With binary-encounter-Bethe (BEB) theory on Hartree-Fock orbitals with an ωB97M-V threshold, we obtain for gaseous AlHCl2 (name: dichlorohydridoaluminium) (remark: not checked against measurements) a Maxwellian electron-impact ionization rate coefficient at Te = 2 eV of 1.4e-16 m³/s, a Maxwellian electron-impact ionization rate coefficient at Te = 3 eV of 1.5e-15 m³/s, a Maxwellian electron-impact ionization rate coefficient at Te = 5 eV of 1.2e-14 m³/s and a Maxwellian electron-impact ionization rate coefficient at Te = 10 eV of 6.6e-14 m³/s.